Relaxed structures from a DFT study of a Si dangling bond (backed by two Si and one O) near the interface of HfSiO4 on Si(001)

They can include metastable forms and reference structures, such as a clean host or a free molecule. Learned potentials proposed many of the starting structures, and made any amorphous part.

A reaction's end (H5Hf19O88Si123, charge -1), relaxed in r2SCAN:
235
Lattice="10.8885 0 0 0 10.8885 0 -1.2979 0.0441 32.6726" pbc="T T T"
O 9.256 1.446 0.134
O 1.215 3.953 0.056
O 3.601 6.83 0.057
Si 0.259 5.238 0.448
Si 4.835 5.787 0.425
Si 5.635 10.262 0.428
Si 8.114 2.516 0.629
Si 7.442 8.669 0.611
Si 10.36 0.363 0.681
Si 2.291 2.901 0.74
Si 2.56 7.938 0.715
Si 9.336 4.2 1.723
Si 6.487 1.255 1.755
Si 6.46 6.892 1.78
Si 3.85 9.549 1.837
Si 3.854 4.17 1.895
Si 9.198 9.588 1.873
Si 1.051 1.43 2.034
Si 1.113 6.743 2.05
Si 5.201 2.706 3.141
Si 7.897 5.51 3.077
Si 2.477 0.017 3.219
Si 10.569 8.194 3.211
Si 7.864 0.047 3.269
Si 10.59 2.866 3.279
Si 5.133 8.172 3.267
Si 2.515 5.449 3.377
Si 6.571 4.11 4.489
Si 3.814 1.408 4.566
Si 9.231 1.448 4.592
Si 9.198 6.841 4.553
Si 1.089 9.548 4.56
Si 6.506 9.556 4.608
Si 1.087 4.125 4.675
Si 3.831 6.852 4.686
Si 5.154 0.049 5.95
Si 10.621 0.057 5.908
Si 7.886 2.794 5.946
Si 5.226 5.455 5.933
Si 10.583 5.514 5.949
Si 7.87 8.194 5.95
Si 2.452 2.734 5.971
Si 2.432 8.222 5.978
Si 1.081 1.384 7.327
Si 6.523 1.42 7.292
Si 3.827 4.121 7.289
Si 9.246 4.142 7.326
Si 6.539 6.83 7.336
Si 1.058 6.863 7.311
Si 3.796 9.588 7.335
Si 9.253 9.578 7.267
Si 7.888 0.043 8.63
Si 2.447 5.492 8.629
Si 2.438 0.046 8.708
Si -0.278 2.768 8.676
Si 5.176 2.776 8.659
Si 7.899 5.49 8.709
Si -0.292 8.231 8.654
Si 5.162 8.207 8.681
Si 3.829 1.431 10.026
Si 9.219 1.399 10.014
Si 1.111 4.141 10.017
Si 3.777 6.845 10.026
Si 9.26 6.88 10.041
Si 1.06 9.558 10.043
Si 6.547 9.581 10.028
Si 6.514 4.127 10.05
Si -0.319 0.034 11.369
Si 5.19 0.074 11.38
Si 7.854 2.737 11.399
Si 2.498 2.809 11.384
Si -0.244 5.518 11.368
Si 5.142 5.499 11.393
Si 2.421 8.198 11.405
Si 7.891 8.219 11.415
Si 1.1 1.409 12.628
Si 9.246 4.146 12.654
Si 3.819 9.591 12.696
Si 6.495 1.408 12.836
Si 3.837 4.152 12.826
Si 1.088 6.84 12.812
Si 6.49 6.86 12.751
Si 9.233 9.589 12.798
Si -0.234 2.786 13.929
Si 2.439 0.071 14.002
Si 7.847 5.425 14.027
Si -0.313 8.191 14.149
Si 5.147 8.28 14.105
Si 2.49 5.517 14.204
Si 7.832 10.901 14.191
Si 5.169 2.796 14.254
Si 9.308 1.474 15.292
Si 1.061 4.08 15.406
Si 9.061 6.868 15.389
Si 1.15 9.588 15.399
Si 3.673 1.413 15.501
Si 6.589 4.162 15.607
Si 3.913 6.884 15.555
Si 6.51 9.5 15.617
Si -0.522 5.348 16.534
Si -0.119 0.235 16.608
Si 8.344 3.008 16.782
Si 5.755 6.048 16.755
Si 2.75 8.528 16.794
Si 4.909 10.797 16.792
Si 2.024 2.49 16.875
Si 7.603 7.837 17.026
O 9.372 4.228 17.222
O 0.908 1.322 17.378
H 8.617 8.903 17.407
O 3.849 9.653 17.514
H 10.007 10.392 17.639
O 0.282 6.218 17.651
O 5.366 0.809 18.101
O 8.203 2.089 18.103
H 5.226 5.573 18.06
O 2.092 8.199 18.267
O 2.391 3.01 18.369
O 7.507 7.303 18.637
Hf 0.573 7.165 19.294
O 3.153 0.634 19.611
Si 4.788 0.983 19.594
O -0.334 0.44 19.837
O 9.889 8.533 19.793
Hf 3.187 9.396 19.835
Hf 8.828 1.722 19.944
Hf 1.52 2.085 19.944
O 9.848 5.867 20.058
O 4.148 7.725 20.101
O 5.094 2.426 20.237
O -0.114 3.239 20.172
O 7.515 0.368 20.302
O 4.335 5.032 20.258
O 1.943 6.236 20.296
O 1.257 9.215 20.305
Hf 8.243 7.234 20.406
O 8.33 3.632 20.483
Si -0.248 9.827 20.494
O 5.201 10.517 20.461
Si 3.507 6.354 20.723
Si 9.728 4.37 20.759
Si 4.238 3.601 21.003
O 2.7 3.143 21.082
O 7.592 8.96 21.297
Si 6.619 10.336 21.43
O 7.036 6.196 21.728
O 1.373 0.937 21.879
O 3.15 9.737 22.038
O 9.319 1.643 22.113
O -0.625 9.883 22.065
O 9.953 4.706 22.341
O 3.594 6.553 22.31
O 9.277 7.34 22.447
O 4.885 3.859 22.506
O 5.715 9.22 22.61
Si 2.65 0.27 22.695
O 6.901 0.537 22.652
O 3.823 1.323 22.922
Si 8 1.642 23.12
Hf 7.315 7.986 23.215
Hf -0.194 0.383 23.296
Si 9.64 5.996 23.287
Hf 4.103 8.174 23.309
O 7.297 3.07 23.384
Hf 6.539 5.019 23.351
O 5.705 6.947 23.922
O 2.049 7.971 24.024
O 8.234 5.825 24.121
O 1.838 10.878 24.088
Hf 4.567 2.65 24.186
O 0.029 6.129 24.252
O 8.887 0.97 24.352
O 7.806 9.118 24.696
Si 1.334 6.797 24.905
O 5.663 1.276 25.026
O -0.244 10.004 24.952
O 5.601 4.355 25.191
O 2.455 5.661 25.231
O 3.95 9.195 25.166
O 3.006 3.096 25.325
Hf 1.728 9.423 25.708
Hf 8.854 10.305 25.789
Si 2.532 4.371 26.206
O 0.967 7.668 26.223
Si 5.905 1.073 26.586
Si 4.518 9.246 26.687
O 7.445 0.663 26.922
O -1.057 1.178 26.948
O 1.069 4.264 26.93
O 5.644 8.142 27.06
O 5.063 10.702 27.093
Hf 5.709 4.395 27.214
O 1.213 10.634 27.204
O 5.628 2.466 27.322
O 8.989 9.167 27.409
O 3.586 4.582 27.455
O 3.159 9.083 27.535
O 7.629 4.702 27.733
Si 0.211 0.772 27.809
O 1.132 2.01 28.396
O 5.19 6.129 28.646
Si 5.8 7.637 28.618
Hf 8.41 1.089 28.673
Hf 0.604 4.09 28.776
O 9.575 3.203 28.887
Si 8.475 8.885 28.903
Si 8.651 4.595 28.981
O 7.385 7.671 28.993
O 3.534 0.838 29.057
O -0.918 5.608 29.051
O -0.585 0.29 29.174
O 7.843 10.26 29.469
Si 2.31 1.69 29.577
O 5.254 3.795 29.55
O 1.625 5.713 29.635
O 4.911 8.552 29.59
Hf 3.353 9.765 29.649
Hf 3.684 5.035 29.695
O 7.187 2.07 29.792
O -1.086 8.503 29.823
O 2.409 3.302 29.895
O 1.617 8.77 29.921
O 7.729 4.552 30.326
Si 6.558 3.397 30.429
Hf 0.185 7.017 30.389
O 1.573 0.671 30.613
Hf 0.197 10.1 30.737
O 3.856 10.265 31.549
O 3.983 5.391 31.583
O -0.946 6.107 31.714
H 6.571 8.31 31.915
O 6.119 3.201 31.963
O -1.042 10.8 32.036
O 0.405 8.43 32.053
H 1.7 2.241 32.323

A reaction's end (H5Hf19O88Si123, charge -1), relaxed in r2SCAN:
235
Lattice="10.8885 0 0 0 10.8885 0 -1.2979 0.0441 32.6726" pbc="T T T"
O 9.249 1.423 0.135
O 1.206 3.934 0.059
O 3.593 6.811 0.067
Si 0.254 5.224 0.448
Si 4.829 5.769 0.427
Si 5.628 10.241 0.43
Si 8.11 2.497 0.629
Si 7.434 8.645 0.614
Si 10.355 0.342 0.682
Si 2.281 2.881 0.741
Si 2.553 7.923 0.718
Si 9.331 4.179 1.727
Si 6.482 1.233 1.756
Si 6.454 6.868 1.785
Si 3.846 9.527 1.845
Si 3.848 4.146 1.895
Si 9.191 9.564 1.873
Si 1.043 1.409 2.038
Si 1.106 6.724 2.054
Si 5.191 2.679 3.144
Si 7.888 5.483 3.083
Si 10.557 8.167 3.217
Si 2.467 10.88 3.223
Si 7.855 0.019 3.272
Si 10.581 2.841 3.285
Si 5.126 8.145 3.273
Si 2.506 5.423 3.378
Si 6.561 4.08 4.493
Si 3.805 1.379 4.572
Si 9.223 1.419 4.596
Si 9.189 6.812 4.562
Si 1.079 9.52 4.564
Si 6.5 9.525 4.615
Si 1.08 4.096 4.68
Si 3.823 6.821 4.69
Si 10.609 0.026 5.915
Si 7.874 2.761 5.95
Si 5.215 5.421 5.94
Si 5.141 0.014 5.954
Si 2.441 2.703 5.98
Si 10.573 5.482 5.957
Si 2.422 8.19 5.979
Si 7.86 8.16 5.963
Si 1.07 1.349 7.337
Si 6.512 1.382 7.294
Si 3.818 4.086 7.3
Si 9.235 4.107 7.331
Si 1.052 6.83 7.314
Si 6.526 6.791 7.347
Si 9.246 9.545 7.281
Si 3.784 9.551 7.341
Si 2.437 5.46 8.637
Si 7.871 10.894 8.639
Si -0.293 2.732 8.685
Si 5.165 2.731 8.665
Si 7.887 5.447 8.72
Si -0.292 8.196 8.663
Si 5.144 8.167 8.691
Si 2.425 10.894 8.718
Si 3.818 1.385 10.037
Si 9.202 1.36 10.023
Si 1.099 4.107 10.019
Si 3.761 6.807 10.047
Si 9.255 6.844 10.04
Si 6.528 9.54 10.036
Si 6.501 4.075 10.06
Si 1.057 9.516 10.064
Si 5.163 0.015 11.4
Si 7.833 2.684 11.42
Si 2.484 2.771 11.38
Si 5.132 5.45 11.399
Si -0.255 5.484 11.373
Si 2.415 8.161 11.444
Si 7.884 8.178 11.409
Si -0.333 10.885 11.374
Si 1.094 1.367 12.622
Si 9.239 4.102 12.651
Si 6.494 6.811 12.741
Si 3.82 4.106 12.828
Si 1.062 6.798 12.838
Si 3.816 9.542 12.758
Si 9.216 9.549 12.798
Si 6.471 1.339 12.856
Si -0.241 2.746 13.915
Si 2.396 0.033 14.027
Si 7.842 5.383 14.027
Si 5.177 8.198 14.14
Si 2.473 5.465 14.212
Si -0.338 8.177 14.172
Si 7.831 10.845 14.221
Si 5.129 2.725 14.255
Si 9.298 1.45 15.284
Si 1.034 4.037 15.403
Si 9.063 6.817 15.414
Si 1.118 9.549 15.437
Si 3.635 1.368 15.527
Si 6.594 4.063 15.569
Si 3.852 6.861 15.56
H 3.766 9.536 15.702
Si 6.488 9.482 15.69
Si -0.16 0.198 16.601
Si -0.512 5.312 16.564
Si 5.615 5.855 16.712
Si 8.352 2.973 16.784
Si 2.891 8.671 16.768
Si 1.987 2.453 16.878
Si 7.306 7.538 16.879
Si 4.841 10.753 16.858
O 9.355 4.21 17.238
O 0.878 1.278 17.359
O 0.307 6.196 17.649
H 9.931 10.378 17.634
O 3.947 9.662 17.839
O 5.339 0.894 18.089
O 8.209 2.061 18.1
H 5.261 5.489 18.107
O 2.131 8.245 18.242
O 2.348 2.999 18.361
O 7.637 7.54 18.491
Hf 0.635 7.239 19.238
Si 4.779 1.04 19.591
O 3.145 0.695 19.67
O -0.3 0.49 19.843
O 9.927 8.594 19.754
Hf 3.221 9.43 19.851
Hf 8.85 1.762 19.95
Hf 1.519 2.115 19.98
O 9.821 5.919 19.995
O -0.121 3.284 20.143
O 5.092 2.482 20.237
O 4.156 7.756 20.215
O 7.538 0.414 20.304
O 4.318 5.08 20.273
O 1.926 6.283 20.312
Hf 8.273 7.315 20.343
O 1.283 9.259 20.317
O 8.325 3.672 20.453
Si -0.215 9.872 20.494
O 5.215 10.579 20.463
Si 9.721 4.428 20.707
Si 3.48 6.382 20.78
Si 4.234 3.643 21.011
O 2.692 3.2 21.1
O 7.601 9.009 21.257
Si 6.627 10.389 21.421
O 7.064 6.244 21.649
O 1.378 0.983 21.914
O 9.337 1.688 22.12
O 3.169 9.792 22.084
O -0.617 9.927 22.059
O 9.965 4.761 22.288
O 3.548 6.541 22.372
O 9.296 7.391 22.357
O 4.903 3.906 22.502
O 6.915 0.583 22.649
O 5.738 9.262 22.594
Si 2.664 0.323 22.728
O 3.83 1.385 22.935
Si 8.014 1.685 23.122
Si 9.66 6.058 23.218
Hf 7.334 8.026 23.17
Hf -0.186 0.417 23.305
Hf 6.557 5.072 23.301
Hf 4.105 8.213 23.282
O 7.317 3.119 23.376
O 5.729 6.976 23.865
O 2.057 8.02 24.024
O 1.849 0.043 24.122
O 8.251 5.907 24.053
Hf 4.6 2.702 24.189
O 0.037 6.193 24.195
O 8.893 1.005 24.357
O 7.833 9.139 24.666
Si 1.336 6.835 24.884
O 5.693 1.314 25.012
O -0.236 10.031 24.954
O 5.634 4.409 25.176
O 2.44 5.688 25.224
O 3.976 9.2 25.15
O 3.033 3.136 25.324
Hf 1.738 9.447 25.71
Hf 8.858 10.325 25.781
Si 2.537 4.403 26.201
O 0.96 7.694 26.208
Si 5.913 1.102 26.573
Si 4.535 9.265 26.672
O 7.447 0.683 26.923
O 1.078 4.275 26.931
O -1.051 1.184 26.954
O 5.662 8.165 27.059
O 5.063 10.73 27.066
Hf 5.718 4.427 27.196
O 1.209 10.623 27.234
O 5.625 2.497 27.304
O 3.593 4.62 27.449
O 8.986 9.187 27.405
O 3.174 9.1 27.521
O 7.636 4.715 27.733
Si 0.211 0.775 27.819
O 1.137 2.015 28.395
O 5.201 6.144 28.644
Si 5.809 7.653 28.615
Hf 8.412 1.096 28.674
Hf 0.608 4.095 28.774
O 9.577 3.209 28.889
Si 8.48 8.896 28.9
Si 8.653 4.6 28.983
O 7.393 7.681 28.994
O 3.547 0.846 29.056
O -0.917 5.613 29.054
O -0.586 0.304 29.188
O 7.845 10.268 29.472
Si 2.318 1.695 29.572
O 5.254 3.805 29.554
O 1.626 5.716 29.637
O 4.916 8.567 29.585
Hf 3.353 9.773 29.642
Hf 3.691 5.045 29.688
O 7.183 2.076 29.786
O -1.079 8.509 29.817
O 2.416 3.308 29.89
O 1.621 8.77 29.919
O 7.73 4.554 30.328
Si 6.556 3.401 30.429
Hf 0.183 7.015 30.389
O 1.584 0.669 30.603
Hf 0.204 10.099 30.735
O 3.982 5.388 31.582
O 3.85 10.255 31.552
O -0.944 6.097 31.716
H 6.561 8.283 31.918
O 6.122 3.192 31.964
O -1.035 10.786 32.042
O 0.408 8.422 32.053
H 1.687 2.221 32.323

A reaction's end (H5Hf19O88Si123, charge -1), relaxed in r2SCAN:
235
Lattice="10.8885 0 0 0 10.8885 0 -1.2979 0.0441 32.6726" pbc="T T T"
O 9.267 1.433 0.141
O 1.23 3.94 0.063
O 3.612 6.822 0.07
Si 4.845 5.776 0.426
Si 5.643 10.246 0.43
Si 0.271 5.224 0.453
Si 8.125 2.504 0.632
Si 7.454 8.655 0.615
Si 10.369 0.349 0.69
Si 2.306 2.887 0.746
Si 2.565 7.928 0.715
Si 9.351 4.183 1.732
Si 6.502 1.238 1.76
Si 6.475 6.874 1.784
Si 3.863 9.531 1.844
Si 3.87 4.154 1.9
Si 9.21 9.57 1.881
Si 1.066 1.414 2.041
Si 1.125 6.728 2.056
Si 5.216 2.688 3.149
Si 7.913 5.493 3.086
Si 10.582 8.175 3.222
Si 2.494 10.888 3.227
Si 7.878 0.028 3.278
Si 10.606 2.847 3.288
Si 5.149 8.152 3.273
Si 2.53 5.431 3.383
Si 6.59 4.088 4.498
Si 3.833 1.386 4.577
Si 9.251 1.425 4.601
Si 9.217 6.818 4.567
Si 1.11 9.526 4.568
Si 6.524 9.532 4.62
Si 1.107 4.102 4.685
Si 3.85 6.829 4.695
Si 10.644 0.035 5.917
Si 5.246 5.43 5.944
Si 5.173 0.024 5.962
Si 2.471 2.711 5.985
Si 7.906 2.771 5.955
Si 10.604 5.489 5.963
Si 2.453 8.198 5.988
Si 7.89 8.17 5.967
Si 1.105 1.356 7.345
Si 6.548 1.392 7.304
Si 3.852 4.093 7.302
Si 9.268 4.113 7.34
Si 1.085 6.835 7.324
Si 3.818 9.559 7.349
Si 9.284 9.552 7.28
Si 6.56 6.799 7.352
Si 7.919 0.015 8.641
Si 2.475 5.465 8.645
Si 2.464 0.014 8.727
Si -0.257 2.739 8.694
Si 5.201 2.745 8.673
Si 7.922 5.457 8.728
Si -0.262 8.202 8.669
Si 5.185 8.178 8.698
Si 3.861 1.396 10.045
Si 9.246 1.364 10.037
Si 1.135 4.115 10.029
Si 6.583 9.548 10.036
Si 6.541 4.087 10.072
Si 3.804 6.813 10.052
Si 9.288 6.85 10.053
Si 1.093 9.52 10.066
Si 5.234 0.034 11.393
Si 7.878 2.697 11.427
Si 2.517 2.773 11.389
Si -0.218 5.493 11.384
Si 5.177 5.466 11.417
Si 2.454 8.162 11.441
Si 7.927 8.193 11.429
Si -0.288 10.882 11.388
Si 1.134 1.366 12.637
Si 9.287 4.104 12.664
Si 3.873 9.556 12.716
Si 3.854 4.114 12.828
Si 6.541 6.829 12.771
Si 9.265 9.551 12.827
Si 6.536 1.347 12.873
Si 1.096 6.817 12.851
Si -0.23 2.708 13.937
Si 2.47 0.021 14.005
Si 7.907 5.398 14.046
Si 5.204 8.24 14.138
Si 5.17 2.737 14.244
Si 2.492 5.462 14.21
Si -0.268 8.205 14.213
Si 7.913 10.875 14.253
Si 9.434 1.376 15.388
Si 1.075 3.99 15.39
Si 3.678 1.365 15.51
Si 9.147 6.804 15.459
Si 3.881 6.872 15.542
Si 1.146 9.677 15.46
Si 6.631 4.068 15.553
Si 6.554 9.49 15.688
Si -0.452 5.231 16.599
Si 5.648 5.865 16.704
Si 8.365 2.931 16.768
Si 2.741 8.538 16.791
Si 4.917 10.783 16.828
Si -0.18 0.11 16.919
Si 2.031 2.443 16.91
Si 7.344 7.534 16.877
O 9.364 4.166 17.238
H -0.57 8.006 17.371
H -0.529 8.763 17.541
O 3.866 9.633 17.533
O 0.932 1.329 17.551
O 0.435 5.958 17.745
O 5.358 0.819 18.115
O 8.112 2.076 18.107
H 5.277 5.506 18.096
O 2.113 8.163 18.263
O 2.447 3.048 18.358
O 7.633 7.549 18.497
Hf 0.543 7.187 19.238
O 3.132 0.65 19.598
Si 4.76 1.013 19.6
Hf 3.174 9.419 19.838
O -0.379 0.484 19.871
Hf 8.784 1.748 19.938
Hf 1.466 2.083 19.868
O 9.88 8.552 19.868
O 9.766 5.902 19.988
O -0.156 3.27 20.106
O 4.13 7.746 20.143
O 5.056 2.464 20.221
O 4.243 5.063 20.242
O 7.463 0.41 20.314
O 1.244 9.295 20.253
O 1.869 6.339 20.359
Hf 8.22 7.306 20.364
O 8.288 3.66 20.462
Si -0.259 9.867 20.511
O 5.164 10.547 20.474
Si 9.691 4.403 20.698
Si 3.447 6.388 20.752
O 2.639 3.142 21.048
Si 4.165 3.622 20.979
O 7.556 9.001 21.279
Si 6.58 10.373 21.44
O 6.998 6.241 21.66
O 1.346 0.967 21.869
O 3.12 9.76 22.036
O 9.287 1.679 22.114
O -0.623 9.913 22.087
O 9.949 4.748 22.275
O 3.567 6.553 22.34
O 9.24 7.366 22.377
O 4.838 3.892 22.475
O 5.691 9.251 22.612
Si 2.625 0.304 22.682
O 6.875 0.559 22.668
O 3.809 1.346 22.904
Si 7.97 1.673 23.122
Si 9.618 6.027 23.223
Hf 7.295 8.012 23.193
Hf -0.21 0.435 23.295
Hf 6.495 5.057 23.294
Hf 4.074 8.202 23.299
O 7.245 3.097 23.365
O 5.691 6.97 23.897
O 8.206 5.855 24.049
O 2.023 8.003 24.011
O 1.825 10.916 24.085
Hf 4.565 2.674 24.161
O -0.007 6.178 24.203
O 8.86 1.011 24.357
O 7.809 9.131 24.675
Si 1.299 6.825 24.88
O 5.652 1.301 25.017
O -0.258 10.049 24.952
O 5.591 4.39 25.165
O 2.409 5.681 25.216
O 3.931 9.201 25.162
O 3.005 3.126 25.302
Hf 1.704 9.448 25.695
Hf 8.835 10.331 25.779
Si 2.518 4.392 26.19
O 0.93 7.695 26.199
Si 5.886 1.095 26.577
Si 4.501 9.26 26.681
O 7.423 0.68 26.923
O 1.061 4.264 26.926
O -1.071 1.186 26.953
O 5.633 8.159 27.054
O 5.041 10.721 27.076
Hf 5.699 4.418 27.184
O 1.199 10.636 27.212
O 5.607 2.49 27.31
O 3.576 4.608 27.436
O 8.975 9.193 27.404
O 3.148 9.093 27.537
O 7.619 4.709 27.721
Si 0.196 0.776 27.814
O 1.121 2.013 28.398
O 5.186 6.135 28.635
Si 5.792 7.645 28.608
Hf 8.396 1.091 28.673
Hf 0.594 4.092 28.771
O 9.563 3.209 28.883
Si 8.467 8.894 28.897
Si 8.638 4.6 28.971
O -0.93 5.613 29.047
O 7.379 7.678 28.979
O 3.531 0.842 29.057
O -0.598 0.297 29.181
O 7.831 10.264 29.473
Si 2.304 1.693 29.574
O 5.24 3.797 29.559
O 1.614 5.714 29.633
O 4.905 8.556 29.587
Hf 3.346 9.769 29.648
Hf 3.68 5.039 29.687
O 7.174 2.075 29.789
O -1.094 8.505 29.816
O 2.402 3.306 29.888
O 1.612 8.769 29.92
O 7.717 4.559 30.317
Si 6.548 3.402 30.429
Hf 0.174 7.013 30.385
O 1.571 0.668 30.607
Hf 0.194 10.096 30.732
O 3.982 5.39 31.577
O 3.857 10.259 31.554
O -0.942 6.092 31.717
H 6.587 8.295 31.921
O 6.13 3.198 31.97
O -1.033 10.786 32.046
O 0.409 8.419 32.053
H 1.715 2.228 32.329

A reaction's end (H5Hf19O88Si123, charge -1), relaxed in r2SCAN:
235
Lattice="10.8885 0 0 0 10.8885 0 -1.2979 0.0441 32.6726" pbc="T T T"
O 9.251 1.428 0.143
O 1.209 3.939 0.073
O 3.589 6.814 0.069
Si 4.825 5.773 0.444
Si 0.254 5.225 0.469
Si 5.628 10.244 0.453
Si 8.109 2.499 0.64
Si 7.434 8.649 0.635
Si 10.355 0.346 0.695
Si 2.551 7.926 0.731
Si 2.284 2.886 0.76
Si 9.329 4.181 1.745
Si 6.484 1.239 1.775
Si 6.451 6.872 1.805
Si 3.848 4.152 1.917
Si 3.844 9.529 1.863
Si 9.194 9.569 1.892
Si 1.046 1.41 2.053
Si 1.106 6.73 2.071
Si 7.888 5.488 3.105
Si 5.194 2.686 3.167
Si 10.559 8.174 3.239
Si 2.469 10.885 3.246
Si 7.859 0.024 3.292
Si 10.584 2.843 3.302
Si 5.125 8.149 3.296
Si 2.508 5.431 3.4
Si 6.565 4.086 4.52
Si 3.809 1.386 4.596
Si 9.229 1.422 4.618
Si 9.191 6.818 4.585
Si 1.083 9.524 4.591
Si 6.503 9.531 4.638
Si 1.082 4.101 4.702
Si 3.823 6.828 4.718
Si 10.615 0.031 5.941
Si 5.148 0.024 5.978
Si 2.445 2.709 6.004
Si 7.883 2.765 5.97
Si 5.217 5.429 5.966
Si 10.576 5.488 5.978
Si 2.424 8.196 6.009
Si 7.864 8.168 5.987
Si 6.521 1.393 7.319
Si 3.821 4.095 7.326
Si 1.052 6.834 7.344
Si 9.251 9.552 7.309
Si 1.074 1.356 7.364
Si 9.24 4.113 7.353
Si 6.528 6.8 7.375
Si 3.791 9.561 7.366
Si 2.436 0.016 8.738
Si 7.879 0.015 8.664
Si -0.285 2.743 8.707
Si 5.182 2.749 8.682
Si 7.89 5.449 8.737
Si 2.438 5.466 8.665
Si -0.294 8.197 8.691
Si 5.149 8.179 8.716
Si 3.845 1.396 10.044
Si 9.213 1.372 10.044
Si 1.101 4.114 10.054
Si 6.507 4.093 10.094
Si 3.768 6.815 10.07
Si 9.254 6.832 10.065
Si 1.065 9.522 10.076
Si 6.54 9.546 10.063
Si 5.182 0.036 11.404
Si 7.845 2.703 11.437
Si 2.516 2.78 11.383
Si -0.262 5.48 11.399
Si 5.14 5.475 11.428
Si 7.886 8.171 11.426
Si -0.318 10.893 11.37
Si 2.415 8.163 11.451
Si 1.121 1.373 12.602
Si 9.229 4.115 12.698
Si 3.82 9.566 12.736
Si 1.052 6.806 12.85
Si 6.481 6.838 12.793
Si 9.235 9.551 12.786
Si 6.476 1.367 12.87
Si 3.825 4.132 12.851
Si -0.181 2.762 13.864
Si 2.422 0.044 13.991
Si 7.841 5.409 14.051
Si 5.158 8.265 14.13
Si 2.444 5.475 14.211
Si -0.327 8.2 14.174
Si 7.823 10.809 14.168
Si 5.136 2.748 14.259
Si 9.519 1.209 15.087
Si 1.021 4.029 15.43
Si 9.066 6.847 15.425
Si 1.147 9.592 15.419
Si 3.635 1.379 15.501
Si 3.823 6.911 15.526
H 8.656 2.48 15.643
Si 6.512 4.172 15.59
Si 6.505 9.496 15.69
Si -0.511 5.341 16.56
Si -0.1 0.19 16.661
Si 5.557 5.951 16.712
Si 2.741 8.551 16.786
Si 4.888 10.807 16.799
Si 2.008 2.459 16.875
Si 8.178 3.236 16.939
Si 7.301 7.558 16.87
O 9.337 4.307 17.341
O 0.893 1.301 17.442
O 3.849 9.659 17.541
O 0.343 6.216 17.636
H 9.941 10.347 17.632
O 8.214 2.074 18.035
O 5.356 0.845 18.088
H 5.174 5.561 18.09
O 2.099 8.209 18.27
O 2.406 3.008 18.353
O 7.622 7.55 18.492
Hf 0.593 7.18 19.279
O 3.152 0.654 19.612
Si 4.783 1.013 19.582
O -0.32 0.457 19.824
O 9.918 8.569 19.756
Hf 3.2 9.416 19.816
Hf 8.848 1.731 19.914
Hf 1.518 2.098 19.921
O 9.815 5.897 19.983
O -0.119 3.264 20.118
O 4.154 7.742 20.107
O 5.093 2.455 20.223
O 7.521 0.4 20.269
O 4.328 5.054 20.251
O 1.939 6.258 20.314
Hf 8.245 7.301 20.336
O 1.279 9.235 20.313
O 8.322 3.645 20.399
O 5.21 10.546 20.44
Si -0.223 9.848 20.49
Si 9.713 4.397 20.686
Si 3.506 6.376 20.733
Si 4.229 3.621 20.994
O 2.692 3.165 21.066
O 7.603 9.001 21.25
Si 6.623 10.373 21.408
O 7.045 6.233 21.641
O 1.379 0.957 21.867
O 3.173 9.77 22.032
O 9.328 1.671 22.071
O -0.622 9.906 22.053
O 9.941 4.733 22.267
O 3.607 6.569 22.318
O 9.291 7.369 22.338
O 4.889 3.886 22.491
O 6.911 0.584 22.62
O 5.74 9.257 22.584
Si 2.662 0.3 22.686
O 3.825 1.362 22.912
Si 8.017 1.683 23.089
Si 9.653 6.035 23.2
Hf 7.342 8.016 23.172
Hf -0.182 0.407 23.286
O 7.333 3.123 23.34
Hf 6.542 5.057 23.305
Hf 4.118 8.213 23.289
O 5.734 6.979 23.877
O 8.246 5.897 24.041
O 2.071 8 24.002
O 1.848 10.902 24.079
Hf 4.568 2.688 24.185
O 0.044 6.174 24.157
O 8.9 1.008 24.323
O 7.841 9.149 24.647
Si 1.334 6.824 24.862
O -0.238 10.037 24.936
O 5.681 1.314 25.002
O 3.97 9.208 25.148
O 5.621 4.39 25.161
O 2.433 5.674 25.211
O 3.007 3.123 25.32
Hf 1.74 9.44 25.701
Hf 8.861 10.336 25.776
Si 2.525 4.397 26.203
O 0.946 7.689 26.176
Si 5.908 1.1 26.565
Si 4.524 9.264 26.676
O 7.446 0.692 26.908
O -1.053 1.184 26.943
O 1.068 4.279 26.934
O 5.648 8.158 27.05
O 5.064 10.727 27.062
Hf 5.708 4.422 27.201
O 1.21 10.641 27.193
O 5.61 2.493 27.295
O 3.588 4.616 27.44
O 8.986 9.186 27.389
O 3.157 9.101 27.511
O 7.627 4.706 27.731
Si 0.212 0.778 27.81
O 1.134 2.015 28.394
O 5.195 6.141 28.642
Si 5.805 7.649 28.609
Hf 8.412 1.096 28.67
Hf 0.602 4.096 28.782
O 9.572 3.202 28.885
Si 8.483 8.891 28.889
Si 8.647 4.593 28.984
O 7.392 7.679 28.974
O 3.539 0.843 29.06
O -0.923 5.605 29.058
O -0.583 0.294 29.172
O 5.251 3.803 29.549
O 7.845 10.264 29.455
Si 2.312 1.695 29.578
O 1.62 5.716 29.642
O 4.916 8.568 29.576
Hf 3.685 5.044 29.706
Hf 3.356 9.776 29.67
O 7.174 2.072 29.773
O -1.081 8.504 29.811
O 2.412 3.308 29.89
O 1.622 8.778 29.925
O 7.724 4.547 30.326
Si 6.55 3.393 30.431
Hf 0.179 7.014 30.41
O 1.576 0.673 30.609
Hf 0.196 10.101 30.743
O 3.975 5.388 31.592
O 3.852 10.254 31.566
O -0.945 6.093 31.727
H 6.557 8.288 31.937
O 6.121 3.182 31.964
O -1.044 10.793 32.042
O 0.405 8.425 32.059
H 1.692 2.232 32.337
